| Crystal | Case | Method | Remark | Result |
|---|---|---|---|---|
| an extra Co atom in amorphous LaAlO3 | charge +2, mean over cells | r²SCAN | a learned potential made the glass | Q_Bader(Co) at the initial minimum of the migration path 1.29 e; net magnetic moment (spin) before the hop 3 μ_B; distance from Co to its nearest atom at the start of migration 1.96 angstrom; deformation energy of the glass, initial site of the hop 3.66 eV |
| Zn2SnO4 (P4122) with Si at 1.5×10²¹ cm⁻³ on 12.5% of Sn sites | periodic dopants in charge state q = 0, undoped lattice parameters from r2SCAN, w/o SOC | HSE06 on r²SCAN geometries | not checked against measurements | number of mobile carriers per dopant in the bands of the host 0.00; calculated intrinsic band gap of the host material 3.226 eV |